DFT results

vdW-DF2 predicts that Zr3HfCN3 [P4/mmm] has an average DOS within approximately ±0.2 eV of the Fermi level of 0.330 states/eV per atom.
PBEsol+SOC predicts that UAl2 [Fd-3m] (+3% uniaxial strain along [001], other dimensions held) has an average DOS within approximately ±0.2 eV of the Fermi level of 1.866 states/eV per atom, a max. atomic spin moment ms of 1.869 μB and a maximum on-site orbital magnetic moment (absolute value) of 1.732 μB.
hybrid DFT (HSE06) gives CrB-type GeY an average DOS within approximately ±0.2 eV of the Fermi level of 0.389 states/eV per atom, an average vF of 5.788 10⁵ m/s, an arithmetic mean of the Voigt and Reuss shear moduli of 60.78 GPa, an aggregate Young's modulus Y (VRH) of 147.0 GPa, a νH of 0.209 and a longitudinal wave velocity of the polycrystalline aggregate of 5.283 km/s.
DFT (PBEsol) gives Au2SnSb2 [R-3m] (+3% biaxial strain in the (0001) plane) an average DOS within approximately ±0.2 eV of the Fermi level of 0.506 states/eV per atom, a total energy per atom referenced to zero strain of 8.008 meV atom⁻¹ and a direction-averaged in-plane stress σip (positive for tension) of 1.775 GPa.